Calculations on an AlCu(111) slab (C2/m, no. 12) (outer planes as cut: Cu2/Al/Al/Cu at depths of 0.0/0.3/0.4/1.1 Å, axes: 12.1 × 4.1 × 6.9 Å) with rev-vdW-DF2 (remark: not checked against measurements) yield a work function Φ of 4.62 eV. Calculations on a freestanding (100)-oriented rutile SnO$_{2}$ (P42/mnm) film 2 cation layers thick (no adsorbates) with HSE06 on r2SCAN+rVV10 geometries (remark: not checked against measurements; the k-mesh can miss a band edge) yield a mean ionization potential (IP) of the top and bottom surfaces of 9.16 eV, a depth of the conduction band minimum below the vacuum level, averaged over both faces of 5.80 eV and a calculated bandgap energy (counting any surface states) of 3.35 eV. Calculations on the reaction Ni* + F* + Hhfac(g) → Ni(hfac)* + HF(g) at a top Ni atom (originally bonded to 5 F) on NiF$_{2}$(110) surface (1.20 nm² surface cell) with rev-vdW-DF2//r2SCAN+rVV10 (remark: not checked against measurements) yield a reaction energy for uptake of the ligand of -0.64 eV. With DFT-HSE06, we obtain for Sn on Zr's site in monoclinic ZrO2 (P21/c) (charge +1, spin 1/2, about C1 symmetry, nucleus: O with 3 Zr at 2.05 to 2.22 Å, 2.65 Å from the atom with the most spin) a ¹⁷O A-tensor eigenvalue of smallest magnitude of 0.25 MHz, a ¹⁷O A-tensor eigenvalue of intermediate magnitude of -0.31 MHz, a principal component of A(¹⁷O) with the largest absolute value of -42.3 MHz and a core-polarization contribution to the ¹⁷O isotropic hyperfine coupling constant of 12.0 MHz. Calculations on the reaction NH2* → NH* + H* (ligand's decomposition on a metal; following NH3 → NH2* + H) on clean Mo(110) (1.12 nm² surface cell) with rev-vdW-DF2//r2SCAN+rVV10 yield a barrier height of 0.52 eV and an E$_{a}$,rev of 1.39 eV. Calculations on gaseous NbCl5(NH3) (name: amminepentachloroniobium) with ωB97M-V without VV10//ωB97X-D3(BJ) (remark: not checked against measurements) yield a mean static electronic polarizability ⟨α⟩ of 20.0 Å³. Calculations on HBr on Ge(100)-(2×1) with each dimer atom capped by a single H (molecular adsorbate, areal density 0.78 nm⁻²) with r2SCAN+rVV10 yield a slab deformation energy of 0.01 eV, a deformation energy of the adsorbate of 0.00 eV, a ΔE$_{int}$ of the deformed adsorbate and slab of -0.22 eV, a non-local dispersion part of the adsorption energy of -0.14 eV, a change in vibrational zero-point energy (ZPE) due to adsorption of 0.02 eV and a highest harmonic wavenumber of the adsorbate of 2411 cm^-1. Calculations on an O atom (neighbours In at 2.09 Å (which has 5 O), In at 2.12 Å (4 O), In at 2.23 Å (6 O), In at 2.47 Å (7 O); 2.52 Å from the defect) at an O vacancy (charge 0; the missing O was bonded to 3 In; nearest metals In at 1.8 Å, In at 1.9 Å, In at 2.5 Å, In at 3.2 Å and Zn at 3.5 Å) in a-In–Ga–Zn–O with cation ratio In:Ga:Zn = 2:1:2 with r2SCAN with a full core hole (remark: such values missed their lab check; a learned potential made the glass) yield an oxygen K-edge absorption threshold shift ΔE relative to the same atom in the absence of the defect of -0.48 eV and an O K-edge XAS spectral centroid relative to that of the same atom in the absence of the defect of -0.33 eV. With PBEsol (partly with r2SCAN force constants) + Boltzmann transport (3- and 4-phonon and isotope scattering), we obtain for α-Al2O3 (R-3c) (averaged over directions) (remark: not checked against measurements) a κ$_{L}$ at 200 K of 70.6 W/(m·K), a κ$_{L}$ at 300 K of 36.5 W/(m·K), a κ$_{L}$ at 400 K of 25.0 W/(m·K) and a κ$_{L}$ at 600 K of 15.8 W/(m·K). In the lab, it shows a thermal conductivity of 40 W/(m K) (α, approximate). Calculations on the reaction TiCpCl3* → TiCl3* + (Cp)* on Al-terminated Al3Ti(110) with r2SCAN+rVV10//rev-vdW-DF2 (remark: the same calculation in rev-vdW-DF2 missed its lab check; may include the slab's own magnetism; only an estimate, as no saddle converged) yield an activation energy from the adsorbed reactant of 0.78 eV and a saddle-point energy with respect to the gaseous reactant of -0.35 eV. With r2SCAN + Landauer transport, we obtain for the P impurity in a Σ3 [1$\bar{1}$0](112) symmetric tilt boundary of FCC Ir (interstitial solute, areal density 1.38 nm⁻²) (remark: this method missed its lab check on pure metals' clean boundaries; may not be converged) a segregation-induced change in GB specific resistance of -0.060 fΩ m², an area-specific resistance of 0.515 fΩ m², a mean electron reflectance of 50.6 % and an areal Landauer conductance of 0.9834 ×10¹⁵ S/m². Calculations on a Si dangling bond (backed by two Ge and one O) with added SH near the interface of HfO2/SiO2 on Si0.75Ge0.25(001) strained to Si (0.4 Å deep in Si$_{0.75}$Ge$_{0.25}$ from interface 4, the bottom (001) face of Si$_{0.75}$Ge$_{0.25}$ in contact with SiO$_{2}$) with DFT-HSE06 (remark: one site in one model; the site was built around H, so may be tight; a lower structure may be missing; not checked against measurements) yield a passivation reaction energy (negative if exothermic) exchanging atoms with orthorhombic S8 and H2 molecules (Fermi level at mid-gap of Si0.75Ge0.25) of -2.11 eV and a passivation reaction energy (negative if exothermic) from H2S, releasing 1/2 H2 (Fermi level at mid-gap of Si0.75Ge0.25) of -1.68 eV. Calculations on a free-standing (100) film of 6 cation layers cut from antipolar orthorhombic (Pbca) HfO2 (indexed on a 10.0 × 5.2 × 5.0 Å cell, with 2 × (O replaced by NH) on each face per 26 Å² cell) with one-shot HSE06 on r2SCAN+rVV10 orbitals and geometries (remark: not checked against measurements; sensitive to the arrangement of H; the k-mesh can miss a band edge) yield a mean ionization potential (IP) of the top and bottom surfaces of 6.22 eV, a depth of the conduction band minimum below the vacuum level, averaged over both faces of 1.55 eV and a calculated bandgap energy (counting any surface states) of 4.67 eV. Calculations on the gas-phase reaction [AlEt3]2 → 2 AlEt3 with a collision-limit estimate on ωB97M(2)//PBE0-D3(BJ) (remark: not checked against measurements; at the collision or kT/h limit) yield an upper bound on log10(k∞/s⁻¹) at 400 °C of 13.1. With rev-vdW-DF2//r2SCAN+rVV10, we obtain for Al(110) slab, initially bare, with H surface coverage of 1.1 atoms per square nanometre (0.90 nm² surface cell) (remark: r2SCAN+rVV10 missed its lab check on level shifts) a work function of 4.46 eV and a modification-induced work function change, ΔΦ of 0.20 eV. Calculations on dissociative ionization of gaseous SiHBr$_{2}$I into SiBr$_{2}$I + H⁺ + 2 e⁻ by electron impact with ωB97M-V//ωB97X-D3(BJ) (remark: not checked against measurements) yield a thermochemical threshold E$_{th}$(0 K) of 17.13 eV. Calculations on In$_{2}$O$_{3}$ (space group Ia-3) with 6.25% of the In atoms replaced by Hf (1.9×10²¹ cm⁻³) (periodic array of neutral dopants, site beside 6 O, at the undoped r2SCAN lattice, site symmetry 2) with DFT-r2SCAN (remark: not checked against measurements; another form is close in energy, and other methods may prefer it) yield a dopant lattice expansion coefficient β = (Δa/a)/N of 1.04 Å³ and a calculated lattice-strain component of ΔE$_{g}$ upon doping of -0.034 eV. With ωB97M-V//ωB97X-D3(BJ), we obtain for the gas-phase dissociative electron attachment e⁻ + ZnMe(iPr) → Zn(iPr) + CH3⁻ (remark: not checked against measurements) a thermochemical threshold E$_{th}$(0 K) of 2.98 eV. Calculations on a neutral Ar atom interacting with a neutral Ti atom in vacuum (most stable electronic state found, E = 0 for the dissociated atoms) with scalar-relativistic CCSD(T) (remark: not checked against measurements; less sure, as one determinant describes the pair poorly) yield a pair potential V(r) at r = 0.6 Å of 519.6 eV. With LAK on r2SCAN geometries, we obtain for an O atom (bonded to 3 In and 1 Zn at 1.93 to 2.61 Å) in a-In–Ga–Zn–O with cation ratio In:Ga:Zn = 2:2:1 (defect-free, melt-quenched sample 8) (remark: such values missed their lab check; a learned potential made the glass) a NQCC C_Q for ¹⁷O of 2.13 MHz. Calculations on the reaction Ni(iPr-dad)2* → Ni(CH3CH(CH3)NCHCHNC(CH3)CH3)(iPr-dad)* + H* on Ni/Si-terminated NiSi(111) precovered with 13.0 Si per nm² (1.54 nm² cell, iPr-dad: 1,4-diisopropyl-1,4-diazabutadiene) with RPBE//rev-vdW-DF2 (remark: the search may have missed a lower arrangement of the layer; it binds differently on the clean surface; the clean surface's cell may differ in width) yield a transition-state destabilization relative to the clean surface, both energies referenced to the gas (positive = less stable) of 0.79 eV. With r2SCAN + Boltzmann transport with a constant mean free path, we obtain for Mg3FeAl9Si5 (P-62m) (r2SCAN structure) (remark: not checked against measurements) a three-axis-averaged transverse orbital Δρ/ρ(0) at Bℓ = 100 T nm (ℓ the mean free path) of 2.1 %, a three-axis-averaged transverse orbital Δρ/ρ(0) at Bℓ = 1000 T nm (ℓ the mean free path) of 67 %, a longitudinal orbital magnetoresistance Δρ/ρ at Bℓ = 100 T nm, averaged over three axes of 1.2 % and a longitudinal orbital magnetoresistance Δρ/ρ at Bℓ = 1000 T nm, averaged over three axes of 22 %. With DFT-r2SCAN, we obtain for the symmetric tilt grain boundary in hcp Ru with tilt axis [1$\bar{1}$00] and grain boundary plane (33$\bar{6}$7) (remark: this method missed its lab check) an E$_{GB}$ of 1.839 J/m2 and an excess volume per unit area of 0.28 Å. Calculations on gaseous Lu(OH) (name: hydroxolutetium) with r2SCAN-D4//ωB97X-D3(BJ) (remark: not checked against measurements) yield a vertical ionization energy of 6.45 eV and an adiabatic ionisation potential (AIP) of 6.39 eV. With PBEsol ΔSCF on r2SCAN+rVV10 geometries, we obtain for a C atom (bonded to 3 H and C) of intact adsorbed Pt(MeCp)Me3 on bare TiN (100) substrate (adsorbate coverage of 0.86 per nm²) (remark: its lab check passed, but had no case like this; partly dissociated, with a bond stretched by over 18%) a BE(C 1s) relative to the Fermi edge with single-line experimental calibration of 285.62 eV. Calculations on a neutral Mo atom interacting with a neutral Rh atom in vacuum (lowest electronic state found, head-on collision, vs. center-of-mass energy) with scalar-relativistic CCSD(T) (remark: not checked against measurements; less sure, as one determinant describes the pair poorly) yield a minimum internuclear distance at a collision energy of 1 eV of 1.704 Å, a minimum internuclear distance at a collision energy of 3 eV of 1.639 Å and a minimum internuclear distance at a collision energy of 300 eV of 0.908 Å. Calculations on the intermediate in the aqueous cleavage of the Si-H bond of Si(GeH3)2(SiH3)-H (a cluster model of SiGe) by water (3 further explicit waters, in pure water, associative path; at this point: adduct) with ωB97M-V/SMD//B3LYP-D4 yield a Si-H Wiberg bond order (bond to the leaving group) of 0.90, a partial charge on the central Si from IAO population analysis of 0.48 e, an IAO partial charge of the leaving hydrogen atom of -0.15 e and a Si-O WBO (newly formed bond) of 0.42. Calculations on the first intermediate in the cleavage of the Ga–As bond of the GaAs cluster model GaCl$_{2}$(H$_{2}$O)-AsH$_{2}$ by HCl in aqueous solution (3 further explicit waters, etchant at 1 mol/L, its parts already together, a path on which the metal first binds the new group; at this point: with the bond whole and a new group other than water on the metal) with B3LYP-D4/C-PCM yield a Ga–As(leaving group) distance of 2.435 Å. Calculations on the gas-phase reaction SnCl3(OEt) → SnCl3(OH) + C2H4 with PBE0-D3(BJ) yield an imaginary frequency of the transition state (absolute value) of 1667 cm^-1, a r‡(C···H), breaking of 1.341 Å, a r‡(O···C), breaking of 1.958 Å and a forming O-H bond length in the transition state of 1.297 Å. Calculations on the etch step (*O)2SiF2 + H2O(g) → (*O)SiF2(OH) + *OH (H2O breaking the Si-O back bond) on amorphous SiO2 with 4.1 OH per nm² (at a site where one Si atom starts bonded to F at 1.58, F at 1.58, O at 1.59, O at 1.61 Å, 1.45 nm² cell) with transition-state theory on r2SCAN+rVV10 (remark: this method missed its lab check on barriers; one patch of a glass that a learned potential made; one site of one small amorphous model; the reference surface relaxed to a lower form; the surface is metastable, as it has a lower form) yield a log10 of the rate per empty site in s⁻¹ for gas-phase reactant at 1 Torr crossing the barrier at 25 °C of -7.7, a log10 of the rate per empty site in s⁻¹ for gas-phase reactant at 1 Torr crossing the barrier at 250 °C of -3.7, a log10 of the rate per empty site in s⁻¹ for gas-phase reactant at 1 Torr crossing the barrier at 600 °C of -1.4, a common logarithm of the elementary-step rate constant in s⁻¹ at 25 °C, referenced to the adsorbed state of -3.0, a common logarithm of the elementary-step rate constant in s⁻¹ at 250 °C, referenced to the adsorbed state of 3.7 and a common logarithm of the elementary-step rate constant in s⁻¹ at 600 °C, referenced to the adsorbed state of 7.3. Calculations on an As substitutional on In (As$_\text{In}$) in GaInZnO$_{4}$ (R3m, no. 160) (orientationally averaged, ordered configuration, +2 charge state, without scattering by free carriers) with r2SCAN + T-matrix and Boltzmann transport (remark: this method missed its lab check on dopants that give free carriers; the defect's scattering is probably a little low; the real, disordered material conducts heat much less well) yield a lattice thermal conductivity at 300 K for a defect concentration of 1 × 10¹⁷ cm⁻³ of 24.8 W/(m·K), a κ$_{L}$ at 300 K with 1 × 10¹⁸ defects/cm³ of 24.7 W/(m·K), a lattice heat conductivity for 1 × 10¹⁹ defects per cubic centimeter at 300 K of 24.3 W/(m·K), a k$_{ph}$ (300 K, defect conc. 1e20 cm⁻³) of 21.4 W/(m·K) and a 300 K lattice thermal conductivity at a defect density of 1E21 cm-3 of 13.5 W/(m·K). Calculations on h-BN monolayer, free-standing, with a 21.8° tilt grain boundary of 5- and 7-membered rings with like-atom B-B bonds, and one Sb atom with RPBE on r2SCAN+rVV10 geometries (remark: the same calculation in r2SCAN+rVV10 missed its lab check) yield an adsorption energy at the most stable site, relative to the isolated atom (positive = bound) of 0.08 eV, an E$_{TS}$ − E$_{free}$ atom for penetration through the sheet of 5.67 eV, an energy at the global minimum site vs. adatom on the pristine sheet of -0.19 eV and a relative energy of the pass-through transition state (zero: adatom on pristine sheet) of 5.56 eV.